compound; symmetry; system; functional; remark; substitution energy [eV]
rhombohedral CaMgSc4O8; R3m; bismuth replacing calcium (Bi_Ca), 1 in 4; optB88-vdW; doubtful: it includes the strain energy of another functional's geometry; 7.19
triclinic ordered Sn0.5Ge0.4375Si0.0625; P1; lead replacing tin (Pb_Sn) (site 3 of 8), 1 in 16; r²SCAN; -; 0.44
hexagonal RbAuTe (rubidium gold telluride); P63/mmc; potassium substituting for rubidium, 1 out of 8; BEEF-vdW; -; 0.05
MgHgZn2Te4; R3m; In substituting for Zn (site 2 of 2), 1 in 8; PET-OMat-S (machine-learned potential); -; 0.49
tetragonal Ba2Al; I4/mmm; zinc replacing aluminum (Zn_Al), 1 in 9; GGA-PBEsol; doubtful; -0.17
cubic Sc6In2O; Fm-3m; cadmium replacing indium (Cd_In), 1 in 8; HSE06; -; 0.56
tetragonal BaIr2BP; I4mm; aluminum replacing boron (Al_B), 1 in 5; TM; doubtful: it includes the strain energy of another functional's geometry; -0.14
LaLuCu2O2Se2; P4mm; As substituting for Se (site 2 of 2), 1 in 8; optB88-vdW; doubtful: it includes the strain energy of another functional's geometry; 1.20